Calculated properties

formula, space group, functional, elastic shear modulus [GPa], Young's modulus E [GPa]
Ba2PtO3, Imm2, r2SCAN, 46, 120